Calculated properties

crystal; symmetry; method; result; experiment
CsAgPSe3; P21/c; r2SCAN+SOC; "valence-band spin splitting 0.00 meV; spin-splitting parameter α of the valence band 0.00 eV Å; spin-orbit-induced spin splitting in the conduction band 0.00 meV; linear spin-splitting coefficient of the conduction band 0.00 eV Å"; -
tetragonal Ga2S3; #109; DFT-HSE06; calculated energy band gap 3.75 eV; Ga2S3 (Cc): band gap 2.8 eV